Task: estimate the r2SCAN+rVV10 result for Ta2TeS3 [Imm2, orthorhombic].
Answer: density ρ 7.49 g/cm^3

Q: What does r2SCAN+rVV10 give for SrRhPdBi2 [P21/m, monoclinic]?
A: The density ρ is 9.73 g/cm^3.

Q: What does r2SCAN+U give for NaV6O11 [Cmc21, orthorhombic]?
A: The density ρ is 4.44 g/cm^3.

Q: What does r2SCAN+U give for FeInCrF6 [C2, monoclinic]?
A: The density ρ is 3.80 g/cm^3.

Q: What does DFT (r2SCAN) give for Mn2CrSi [Fm-3m, cubic] (remark: elastically unstable)?
A: The density ρ is 5.83 g/cm^3.

Task: estimate the DFT (r2SCAN) result for CaYAuS3 [Cmcm, orthorhombic].
Answer: density ρ 5.36 g/cm^3

Q: What does DFT (r2SCAN) give for Ca5(AsO4)3(O2) [P63/m, hexagonal]?
A: The density ρ is 3.73 g/cm^3.

Task: estimate the DFT (r2SCAN) result for FeInZrS3 [Cmcm].
Answer: density ρ 4.63 g/cm^3